Calculated properties

Compound	Case	Method	Remark	Result
methylated amorphous SiO2 with 2.8 Si-CH3/nm² and 1.4 OH/nm² (model of SiOCH)	inhibitor layer of acetic acid (bound by AcOH + OH* → C2H3O2* + H2O), 1.45 nm² cell	rev-vdW-DF2//r²SCAN+rVV10	r2SCAN+rVV10 missed its lab check on layers' densities and losses; another form might fill its gaps; one patch of a glass that a learned potential made; the slab may have a lower form	maximum coverage before sites run out or added molecules gain over 0.6 eV less than the first 0.7 molecules per nm²
bare (100) face of TiN	inhibitor layer of butylsilane (bound by SiH3(nBu) → SiC4H11* + ½ H2), 1.78 nm² cell	RPBE//r²SCAN+rVV10	r2SCAN+rVV10 missed its lab check on layers' densities and losses; its electronic state is in doubt; the full layer is unfavourable at 200 °C and 100 Pa	maximum coverage before sites run out or added molecules gain over 0.5 eV less than the first 3.9 molecules per nm²
a-HfO2 (6.7 OH/nm²)	inhibitor layer of butyl(dimethylamino)dimethylsilane (bound by SiMe2(nBu)(NMe2) + H* → SiC6H15* + C2H7N), 1.19 nm² cell	ωB97M-V//r²SCAN+rVV10	r2SCAN+rVV10 missed its lab check on layers' densities and losses; one patch of a glass that a learned potential made	maximum coverage before sites run out or added molecules gain over 0.7 eV less than the first 2.5 molecules per nm²
clean molybdenum (110) surface	inhibitor layer of diethyl disulfide (bound by Et2S2 → 2 C2H5S*), 1.54 nm² cell	optB88-vdW//r²SCAN+rVV10	r2SCAN+rVV10 missed its lab check on layers' densities and losses	maximum coverage before sites run out or added molecules gain over 2.1 eV less than the first 2.6 molecules per nm²
clean tungsten (110) surface	inhibitor layer of 2,2,6,6-tetramethyl-3,5-heptanedione (enol) (bound by Hthd → C11H19O2* + ½ H2), 1.48 nm² cell	RPBE//r²SCAN+rVV10	r2SCAN+rVV10 missed its lab check on layers' densities and losses; this form may be reached only by further steps	maximum coverage before sites run out or added molecules gain over 2.0 eV less than the first 1.3 molecules per nm²
amorphous Al2O3 with 7.2 F per nm²	inhibitor layer of aniline (bound by aniline → aniline*), 1.11 nm² cell	ωB97M-V//r²SCAN+rVV10	r2SCAN+rVV10 missed its lab check on layers' densities and losses; one more molecule would fit; one patch of a glass that a learned potential made; the slab has a lower form	maximum coverage before sites run out or added molecules gain over 0.5 eV less than the first 0.9 molecules per nm²
bare Ru(0001)	inhibitor layer of butylamine (bound by BuNH2 → C4H10N* + ½ H2), 1.57 nm² cell	optB88-vdW//r²SCAN+rVV10	r2SCAN+rVV10 missed its lab check on layers' densities and losses	maximum coverage before sites run out or added molecules gain over 1.1 eV less than the first 3.2 molecules per nm²
clean copper (111) surface	inhibitor layer of phenylphosphonic acid (bound by PhPO3H2 → PC6H6O3* + ½ H2), 1.48 nm² cell	optB88-vdW//r²SCAN+rVV10	r2SCAN+rVV10 missed its lab check on layers' densities and losses	maximum coverage before sites run out or added molecules gain over 1.2 eV less than the first 4.7 molecules per nm²
clean platinum (111) surface	inhibitor layer of acetylacetone (enol) (bound by Hacac → C5H7O2* + ½ H2), 1.67 nm² cell	RPBE//r²SCAN+rVV10	r2SCAN+rVV10 missed its lab check on layers' densities and losses; the first product reacted further	maximum coverage before sites run out or added molecules gain over 0.9 eV less than the first 2.4 molecules per nm²